Calculated properties

We ran r²SCAN on the fcc Cu Σ7(321)[-111] symmetric tilt GB with Ru solute (Cu-site substitution, solute areal density 1.05 nm⁻²) (remark: the functionals differ on the solute's moment) and found that its Ru solute magnetic moment is 0.67 Bohr magnetons.